Simulation summary

Crystal; System; Theory; Remark; Result
pristine Ru(0001) against a methylated amorphous SiO2 model of SiOCH bearing 2.8 Si-CH3 and 1.4 OH groups per nm²; "initial uptake of bis(ethylcyclopentadienyl)ruthenium after the inhibitor 1,2-ethanedithiol (100 Pa; a full layer wherever it stays), precursor supplied at 10 Pa"; transition-state theory on r²SCAN+rVV10 (no better than guessing on published processes); "this method missed its lab check on sticking probabilities; first steps on ideal surfaces, not a film's selectivity; one patch of a glass that a learned potential made; the slab may have a lower form; this approach missed its lab check on selectivity; uptake on Ru(0001) is rough; uptake on SiOCH may be too high"; "log10 of the uptake selectivity for Ru(0001) over SiOCH (ratio of rates) at 250 °C 11.1; log10 of the uptake selectivity for Ru(0001) over SiOCH (ratio of rates) at 350 °C 8.5"
hydroxylated α-cristobalite SiO2(101) (single silanols, 4.9 OH/nm²); "C atom (in C6H19AlN3; bonded to 3 H and N; C-N 1.48 Å; one of 2 alike) of reacted Al(NMe2)3 (turned into C6H19AlN3 (with H from the slab, on O)), surface concentration Γ = 0.61 nm⁻²"; HSE06 ΔSCF on r²SCAN+rVV10 geometries; "not checked against measurements; other products may be lower"; C 1s core-level shift vs. C bonded to 3 H and N in gaseous tris(dimethylamido)aluminum 0.82 eV
bare (110) face of RuAl; "C atom (bonded to 3 H and Si; one of 2 alike) of intact adsorbed SiMe2(NMe2)2, surface concentration Γ = 1.00 nm⁻²"; r²SCAN ΔSCF on r²SCAN+rVV10 geometries; "its lab check passed, but had no case like this; the hole is probably overscreened in this small cell"; binding energy Eb of the carbon 1s level with respect to the Fermi energy after calibration to one experimental line 284.54 eV
Mo adatom formation via Mo((CH3)3CN)* → Mo* + (CH3)3CN* on the Si-terminated (110) face of Mo5Si3; -; optB88-vdW//rev-vdW-DF2; "the same calculation in rev-vdW-DF2 missed its lab check; the saddle has no imaginary mode on a rigid slab"; reaction barrier measured from the adsorbed reactant 1.42 eV
amorphous SiO2 with one OH group per six Si atoms (Si36O75H6 model); reaction Si-OH + H2 → Si-H + H2O of one molecule with one Si-OH bond, for one reaction site picked to give a low-energy transition state, where O joining 1 H and 1 Si at 114° is displaced from Si bonded to 4 O, breaking a 1.62 Å bond; rev-vdW-DF2 on r²SCAN+rVV10 geometries; "not checked against measurements; the glass is a bond-switching model"; energy of the unreacted molecule adjacent to the bond vs. the isolated molecule and guest-free glass -0.12 eV
beta-Si3N4 (0001) surface bearing 6.0 NH2 and 6.0 NH per nm²; "etch step (*N)SiF3 + H2O(g) → *NH + SiF3(OH)(g) (H2O breaking the last Si-N back bond; once the site has reacted with 2 HF; the site also has a dative bond), 1.50 nm^2 surface supercell"; transition-state theory on RPBE//r²SCAN+rVV10; "r2SCAN+rVV10 missed its lab check on barriers; the reference surface relaxed to a lower form"; "log10(rate/s⁻¹) per free site, from the gas at 1 Torr and 25 °C -15.9; log10(rate/s⁻¹) per free site, from the gas at 1 Torr and 250 °C -8.5; log10(rate/s⁻¹) per free site, from the gas at 1 Torr and 600 °C -4.5"
bare rutile SnO2(110); reaction SiMe3(NMe2) → SiMe3* + NMe2* (dissociative adsorption), periodic surface cell, 1.29 nm²; r²SCAN+rVV10; "not checked against measurements; charge probably enters the slab's conduction band, so it's sensitive to the k-mesh and method; sensitive to the slab's thickness; the path was followed in a higher electronic state"; product energy referenced to the separated reactants -2.73 eV
[Al(N(CH3)2)3Cl] adsorbed on the Al3Sc(111) slab with both Al and Sc in its terminating layer; -; rev-vdW-DF2; -; "shortest N–Al bond length between adsorbate and surface 2.11 angstrom; Al–N bond length in the adsorbate 1.93 angstrom; C–N bond length in the adsorbate 1.49 angstrom; Al–Cl bond length in the adsorbate 2.15 angstrom"
antiparallel bilayer of CdI2-type CaCl2 on InSe in AbbA CbA stacking; registry given bottom first, anions in caps, strained to a shared lattice constant a; HSE06 on r²SCAN+rVV10 geometries; not checked against measurements; calculated energy gap 2.32 eV
gas-phase reaction Ga(OSiMe3)3 → Ga(OSiMe3)2 + OSiMe3; -; CCSD(T)//PBE0-D3(BJ); not checked against measurements; bond dissociation enthalpy (BDE) at 298 K 463.6 kJ/mol
amorphous oxide with a metal composition of In:Ga:Zn = 4:1:1; O atom (bonded to 4 In at 2.15 to 2.22 Å), no defects, quench #1; HSE06 on r²SCAN geometries; "such values missed their lab check; a learned potential made the glass"; ¹⁷O quadrupole coupling C_Q (eQV_zz/h) -1.95 MHz
bare Mo(110) slab; "surface Mo atom (bonded to 2 H and 10 Mo, and to S of the adsorbate; 0.1 Å above the adsorbate-free surface's top heavy atom) beside reacted H2S (split into S (on Mo) and 2 × H (on Mo)), surface concentration Γ = 0.89 nm⁻²"; PBEsol ΔSCF on r²SCAN+rVV10 geometries; other products may be lower; "binding energy Eb of the molybdenum 3d5/2 level with respect to the Fermi energy after calibration to one experimental line 227.95 eV; molybdenum 3d5/2 core-electron binding energy shift (ΔCEBE) from the same level in the substrate 0.06 eV"
splitting of chemisorbed CH2CHC into adsorbed CHCHC and a hydrogen adatom on Al-terminated θ-CuAl2(001); -; rev-vdW-DF2; this method missed its lab check; reaction barrier measured from the adsorbed reactant 1.41 eV
the second transition state in the aqueous cleavage of the Si-Cl bond of SiCl3-Cl by water; "3 further explicit waters, in pure water, associative path; at this point: H transfer"; B3LYP-D4/C-PCM; -; "r(Si–Cl_leaving) 2.122 angstrom; magnitude of the unstable-mode frequency 531 cm^-1"
conversion of AlI* + H* to Al* + HI* over Al3Ta(110) with Al termination; -; harmonic transition-state theory on RPBE//rev-vdW-DF2; "probably too high; only an estimate, as no saddle converged"; log10(k_rev/s⁻¹) at 300 °C, per site at unit coverages 13.0
hydroxylated monoclinic HfO2(001), with 7.6 bridging OH per nm²; reaction O-H* + AlMe3 → O-AlMe2* + CH4 (first ligand exchange), slab area 1.06 nm² per cell; r²SCAN+rVV10; -; "energy of the slab's highest occupied state with respect to vacuum prior to reaction -7.11 eV; vacuum-aligned lowest empty level of the slab before the surface reaction -2.31 eV; position of the slab's highest filled level on the vacuum scale following the reaction and release of any volatile product -6.12 eV; energy of the slab's lowest unoccupied state relative to the vacuum level after reaction and removal of any gas-phase product -2.95 eV"